Simulation summary

LAK on r²SCAN geometries run on low-density a-InGaZnO4 (ρ = 5.53 g/cm³), In atom (bonded to 5 O; 3.62 Å from the defect) at an O vacancy holding two H (charge 0; as two H on metals; the missing O was bonded to 2 In and 2 Zn; nearest metals In at 2.0 Å, Zn at 2.2 Å, In at 2.3 Å, Zn at 2.5 Å and Zn at 3.5 Å) (remark: such values missed their lab check, which had only other elements; a learned potential made the glass; the sign means little, as η is near 1) finished: ¹¹⁵In nuclear quadrupole coupling constant (C_Q) = -211 MHz